The Al_Hg defect (site 1 of 2) in Cd₃Hg₂Zn₂S₇ in Cm (1 of 6 replaced) was studied in HSE06 (remark: doubtful: it includes the strain energy of another functional's geometry), where its energy of substitution equals -1.5 eV.
The Hg_Al defect (site 1 of 3) in Pt₂NiAl₃ in P4̄m2 (1 of 12 replaced) was studied in LDA, where its density of states within about 0.4 eV of the Fermi energy equals 0.522 states/eV per atom.
Within WC, the Pb_In defect in barium indium oxide in C2/c (1 of 8 replaced) (remark: doubtful: it includes the strain energy of another functional's geometry) is found to have an energy of substitution of 1.7 eV.
The neutral Se_In defect (5-fold site) in In₃Se₂ in Fdd2 (In-rich case, periodic cell with 30 atoms) was studied in PET-MAD-S 1.6 (machine-learned potential), where its formation energy E_f equals 0.3 eV.
Within TM, La₄SnPb₃O₄ in I4mm is found to have a formation energy referenced to the P4/nmm phases of LaSnO and LaPbO of 1.796 meV/atom.
Hf₂FeIn in P4/mmm was studied in r²SCAN, where its a equals 3.040 angstrom, its lattice constant c equals 7.991 angstrom, its density ρ equals 11.87 g/cm^3, its ⟨d_NN⟩ equals 2.777 angstrom and its minimum interatomic distance equals 2.689 angstrom.
The neutral v_Ga defect in Ba₃AuGa in Fmmm (30-atom simulation cell) was studied in r²SCAN, where its density of states within about 0.4 eV of the Fermi energy equals 0.834 states/eV per atom.
Within MACE-MPA-0 (machine-learned potential), KRbSn₂S₂O in C2/m (remark: doubtful: it relaxed to a cell whose proportions differ from the given one's by over 8%) is found to have a transverse sound velocity v_t of the polycrystalline aggregate of 1.605 km/s and a θ_D from elastic constants of 167.2 K.
The (0001) surface of VMo6 in R-3m (6.3 Å film) was studied in r²SCAN, where its ⟨d_NN⟩ equals 2.559 angstrom, its slab thickness d between the centres of the outermost atoms equals 4.920 angstrom and its minimum interatomic distance equals 2.460 angstrom.
Within HSE06, the (110) facet of CoPt₂Cu in P4/mmm (thickness t = 3.8 Å) (remark: doubtful: the cells may be in different spin or electronic states, so their differences needn't come from the stated change) is found to have a work function of 5.1 eV.
Within HSE06, MgScIrPt in P4mm is found to have a density of states within about 0.4 eV of the Fermi energy of 0.184 states/eV per atom.
K₅CuSb₂ in R3̄m was studied in r²SCAN, where its atomic volume equals 36 Å³/atom.
Within MACE-MPA-0 (machine-learned potential), TiNi₃ in P6₃/mmc is found to have a mixing energy relative to Ti and Ni in the P63/mmc structure of -462.9 meV/atom.
Ti₄WRu₃ in P4/mmm was studied in PBEsol, where its atomic volume equals 14 Å³/atom.
Pd₈Cd₇AuBi₂ in C2 was studied in MACE-MPA-0 (machine-learned potential), where its maximum zone-centre vibrational frequency of the computational cell equals 146.9 1/cm and its formation energy referenced to the I4/mmm phases of Pd₄Au₄Bi and Pd₄Cd₄Bi equals -15.34 meV/atom.
The neutral Pd_Sc defect in ScPtPdZn in I4̄m2 (32-atom simulation cell) was studied in r²SCAN, where its density of states within about 0.4 eV of the Fermi energy equals 0.331 states/eV per atom.
Within r²SCAN+D3(BJ), an isolated sheet of Hf₂Zr₃Se₇Te₃ in Cm (2 monolayers) is found to have a ⟨d_NN⟩ of 2.712 angstrom, an out-of-plane distance between the outermost atoms of 10.11 angstrom and a mean layer spacing of 6.441 angstrom.
pyrite-type tin(IV) oxide was studied in HSE06, where its calculated widest gap in the density of states around E_F equals 2.670 eV and its calculated gap between the highest occupied and lowest unoccupied levels equals 2.670 eV. Measurements on SnO2 (tetragonal, P42/mnm) find a band gap of 3.6 eV.
Within r²SCAN+rVV10, the (001) surface of MnB in Cmcm (8.8 Å film) is found to have a work function of 4.6 eV.
Within r²SCAN, the (010) surface of CaMnF6 in C2/m (5.7 Å film) is found to have a conduction band minimum below the vacuum level of 5.6 eV.
The (10-11) surface of Ta10Ge7 in P-31m (8.4 Å film) was studied in PBEsol, where its work function equals 4.1 eV.
The Ru_In defect (site 1 of 2) in indium monoantimonide-IV in Cmcm (1 of 12 replaced) was studied in PBEsol, where its density of states within about 0.4 eV of the Fermi energy equals 0.473 states/eV per atom.
Within HSEsol, the (100) facet of Cs₂SnCl₂At₂ in I4/mmm (thickness t = 13.9 Å) is found to have a calculated band gap of 2.4 eV.
Within PBEsol, Fe₁₅GaAl₄ in P4/mmm is found to have a formation energy of -0.2 eV/atom.
Within PET-OMat-S (machine-learned potential), a neutral N vacancy in Zr4InN2 in Cmcm (28-atom cell, from the pure elements) is found to have a formation energy E_f of 4.0 eV.
Within SOGGA, the (100) facet of SrAuP in Immm (thickness t = 8.6 Å) is found to have a conduction band minimum below the vacuum level of 3.3 eV.
Within DD-RSH-CAM, the P_S defect in CdHgC₄N₄S₄ in I4̄ (12.5% P substitution) is found to have a calculated gap between the highest occupied and lowest unoccupied levels of 3.226 eV, a M_tot per cell of 1 μB and a maximum spin magnetic moment on a single atom of 0.376 μB.
The Zn_Sn defect in Ca₃PtGa₃Sn₂ in P31m (1 of 6 replaced) was studied in r²SCAN, where its energy of substitution equals 0.7 eV.
Within r²SCAN, the Sb_Si defect in IrNiSi in F4̄3m (1 of 8 replaced) is found to have an a of 5.505 angstrom, a mean dopant–neighbour distance over the 8 closest atoms of 2.505 angstrom and an atomic volume change ΔΩ/Ω_0 of 3.467 %.
Within PBEsol, the (010) surface of AgGa2Al3 in C2/m (13.0 Å film) is found to have a work function of 4.2 eV.
The Ta_Sr defect (next to 6 Ba and 8 Sr) in Ba₃Sr₄ in I4/mmm (1 of 20 replaced) was studied in r²SCAN, where its a equals 4.941 angstrom, its lattice constant c equals 33.13 angstrom, its mean dopant–neighbour distance over the 14 closest atoms equals 4.233 angstrom and its atomic volume change ΔΩ/Ω_0 equals -3.368 %.
Within MACE-MPA-0 (machine-learned potential), CaAu₂Al in R3̄m is found to have a formation energy of -0.6 eV/atom.